[RPBE on rescaled r2SCAN geometries] elemental ruthenium (#194), Mn-N pair (Mn on Ru's site and interstitial N), 96-atom host supercell, defects separated by 1.78 Å, no host atom adjacent to both, 3 ruthenium atoms next to the nitrogen (remark: not checked against measurements; the functionals find different magnetic states): binding energy of the complex (positive if association is favoured) = 0.356 eV